Calculated properties

At the SevenNet-0 (machine-learned potential) level, the (1 0 0) facet of WMoSi4 (C2/m, No. 12) (11.8 Å film) shows a surface formation energy of 1.18 J/m².

Experiment gives Pt (Fm-3m) a mean surface energy of 2.28 J/m² (polycrystal). According to LDA, the (0 0 1) facet of face-centered cubic Pt (11.7 Å film) has a surface formation energy of 2.44 J/m².

At the LAK level, the (110) surface of PbSnTe2 (P4/mmm) (9.5 Å film) (remark: doubtful: it includes the strain energy of another functional's geometry) shows a surface formation energy of 0.21 J/m².

At the PBE level, the (010) surface of PtNiGe2 (P21/c) (5.9 Å film) (remark: doubtful: it includes the strain energy of another functional's geometry) shows a surface formation energy of 0.94 J/m².

At the r2SCAN level, the (11-20) facet of IrPd (R-3m, No. 166) (6.8 Å film) (remark: doubtful: it includes the strain energy of another functional's geometry) shows a surface formation energy of 2.33 J/m².

At the PBE level, the (100) surface of Cd2SeS (Pmn21) (6.4 Å film) shows a surface formation energy of 0.33 J/m².

According to PBE, the (100) surface of PtRu2GaAl2 (Cmmm) (10.6 Å film) has a surface formation energy of 1.91 J/m².

At the MACE-MPA-0 (machine-learned potential) level, the (1 1 0) facet of HfTiSi4 (F222, No. 22) (8.5 Å film) shows a surface formation energy of 2.02 J/m².

According to r2SCAN, the (010) surface of PdSeS (Pca21) (5.9 Å film) has a surface formation energy of 0.34 J/m².

At the WC level, the (11-20) facet of InAlPSb (P3m1, No. 156) (8.5 Å film) (remark: doubtful: it includes the strain energy of another functional's geometry) shows a surface formation energy of 0.30 J/m².

At the PBEsol level, the (101) surface of TlGaTe2 (I4/mcm) (10.5 Å film) shows a surface formation energy of 0.37 J/m².

According to LDA, the (0 1 0) facet of Ge2SeTe (Cm, No. 8) (12.1 Å film) (remark: doubtful: it includes the strain energy of another functional's geometry) has a surface formation energy of 0.50 J/m².

According to SevenNet-0 (machine-learned potential), the (0 1 0) facet of YInScAlN4 (Cm, No. 8) (7.0 Å film) has a surface formation energy of 0.99 J/m².

In the lab, the (110) surface of GaP (F-43m) shows a surface energy of 1.5 J/m² (single crystal, (110) face, indentation bend fracture). According to PBEsol, the (1 1 0) facet of zinc-blende GaP (15.4 Å film) has a surface formation energy of 0.88 J/m².

According to PET-OMat-S (machine-learned potential), the (11-20) facet of InGaAlP3 (P3m1, No. 156) (4.0 Å film) has a surface formation energy of 0.55 J/m².

At the r2SCAN level, the (1 1 0) facet of zinc-blende CdTe (F-43m, No. 216) (11.3 Å film) shows a surface formation energy of 0.27 J/m².

According to MACE-MPA-0 (machine-learned potential), the (100) surface of Co3Ag (I4/mmm) (3.7 Å film) has a surface formation energy of 1.40 J/m².

At the LDA level, the (0 1 0) facet of Na2S (Pnma, No. 62) (4.3 Å film) (remark: doubtful: it includes the strain energy of another functional's geometry) shows a surface formation energy of 0.38 J/m².

At the EAM (force field) level, the (110) surface of Ni2Cu3 (I4/mmm) (3.5 Å film) shows a surface formation energy of 2.62 J/m².

Experimentally, Ti (P63/mmc) has a mean surface energy of 1.7 J/m². At the PET-OMat-S (machine-learned potential) level, the (11-20) facet of hexagonal close-packed Ti (7.3 Å film) shows a surface formation energy of 1.82 J/m².

According to MEAM (force field), the (1 1 0) facet of rock-salt TiN (Fm-3m, No. 225) (7.4 Å film) has a surface formation energy of 3.27 J/m².

At the r2SCAN+D4 level, the (11-20) surface of In2GaAs2Sb (P3m1) (6.5 Å film) (remark: doubtful: it includes the strain energy of another functional's geometry) shows a surface formation energy of 0.58 J/m².

According to PBE, the (0 0 1) facet of Cu2NiSn (Cmcm, No. 63) (8.6 Å film) has a surface formation energy of 0.99 J/m².

According to PET-MAD-S 1.6 (machine-learned potential), the (0 0 1) facet of trirutile-type MgTa2O6 (13.9 Å film) has a surface formation energy of 2.29 J/m².